First-principles data

When Sc3Ir2In3 (P-62m, #189) is calculated with DFT (r2SCAN), the heat of formation is -0.76 eV atom⁻¹.
When wurtzite BeO is calculated with DFT (r2SCAN), the B0 is 225 GPa. Experiment gives BeO (P63mc) a bulk modulus of 212 GPa (bromellite, wurtzite, assuming K' = 4).
We ran DFT (r2SCAN) on alpha-PbO2-type GeO2 (Pbcn, #60) and found that its crystallographic density Dx is 6.35 g/cm^3, its energy relative to competing phases is 36 meV atom⁻¹ and its cohesive energy (E_coh) is 4.97 eV atom⁻¹. As measured, GeO2 (amorphous, vitreous) has a density of 3.637 g/cm³ (298 K). As measured, GeO2 (phase not stated) has a cohesive energy of 5.01 eV per atom (heats of formation).
When Cr (Pm-3n, #223) is calculated with DFT (r2SCAN), the net magnetization is 0.00 Bohr magnetons per atom.